Computed values

We ran PBEsol at r2SCAN's lattice on the complex formed by Zr at the Hf position and Si at the Hf position in monoclinic HfO2 (space group No. 14) (charge -1, C1 symmetry, local vibrational mode: the highest of 2, mainly a stretch of O-Si) (remark: its lab check passed, but had no case like this) and found that its harmonic vibrational frequency is 826 cm⁻¹.
We ran HSE06 on r2SCAN geometries on an O atom (neighbours Ga at 1.80 Å (which has 4 O), Ga at 1.82 Å (3 O); 2.64 Å from the defect) at an O vacancy (charge 0; the missing O was bonded to 1 In and 2 Ga; nearest metals Ga at 1.3 Å, Ga at 1.8 Å, In at 2.4 Å, Ga at 3.3 Å and Ga at 3.6 Å) in In-Ga-O in the amorphous phase (In:Ga at. ratio 1:5) (remark: such values missed their lab check; a learned potential made the glass; the sign means little, as η is near 1) and found that its C_Q (e²qQ/h) of ¹⁷O is -4.08 MHz and its quadrupole asymmetry parameter η is 0.99.
When Si at the Hf position in HfZrO4 (space group No. 7) (total magnetic moment 1 μB for q = +1 and 0 μB for q = 0) is calculated with HSE (remark: it has rearranged away from the named sites; from an extrapolated curve; such values missed their lab check), the relaxation energy in charge state +1, from the equilibrium geometry of charge state 0 is 1.33 eV and the electron–phonon coupling strength (Huang–Rhys factor) in charge state +1, from the geometry of charge state 0 is 39.
When an O atom (bonded to 2 Si at 1.62 to 1.64 Å with an angle of 154°; 1.9 Å from the defect's centre; 1.0 Å into the amorphous SiO2 from the interface) at a Si vacancy (charge 0; 0.9 Å into the Si from the interface) in a stack of SiO2 on Si(111) is calculated with HSE06 ΔSCF (remark: atoms' shifts narrowly missed their lab check; one small model of the interface), the O 1s chemical shift relative to the same atom in the absence of the defect is 0.14 eV.